Simulation summary

formula & system & theory & remark & segregation energy from the energetically most favorable site in bulk copper (negative if exothermic) [eV] \\
\hline
N diffusion along the coincidence interface of Cu(111) with O-terminated α-quartz SiO2(0001) & matched at 4:1 surface cells, rotated by 0°, SiO2 strained by 2.8% and 2.8% & GGA-PBEsol & the same calculation in r2SCAN missed its lab check; an idealized interface; some host atoms leave their sites in the lowest form & -0.70 \\
palladium diffusion along the Σ5 (210)[001] symmetric tilt grain boundary in fcc copper & - & r²SCAN & this method missed its lab check & -0.34 \\
Hf diffusion along the coincidence interface of Cu(111) with Ta-terminated WC-type TaN(0001) & matched at 4:3 surface cells, rotated by 30°, TaN strained by -0.6% and -0.6% & RPBE & the same calculation in r2SCAN missed its lab check; an idealized interface & -0.27 \\
in-plane Bi diffusion at the Cu(111)/TiN(111) coincidence interface (Ti-terminated TiN) & surface cell ratio 4:3, misorientation 30°, ε1 = -2.4% and ε2 = -2.4% in TiN & RPBE & the same calculation in r2SCAN missed its lab check; an idealized interface & -0.47 \\
Hf diffusion along the coincidence interface of Cu(111) with bcc Ta(110) & 14:10 coincidence cell, rotation angle 10.2°, Ta strained by 3.1% and -2.7% & RPBE & the same calculation in r2SCAN missed its lab check; an idealized interface & -0.38 \\
Cl interface diffusion at the Cu(111) ∥ Ru(0001) CSL interface & 13:12 coincidence cell, rotation angle 16.1°, Ru strained by -2.7% and -2.7% & r²SCAN & this method missed its lab check; an idealized interface & -0.52 \\
Ru diffusion along the coincidence interface of Cu(111) with Ti(0001) & matched at 4:3 surface cells, rotated by 30°, Ti strained by -0.6% and -0.6% & GGA-PBEsol & the same calculation in r2SCAN missed its lab check; an idealized interface; metastable, as the host can rebuild around the defect; the defect probably lies lower away from the interface & -1.12 \\